Simulation summary

* B6P5N (Cm, No. 8): r²SCAN unit-cell parameter a 5.377 angstrom, b lattice parameter 9.321 angstrom, lattice parameter c 5.372 angstrom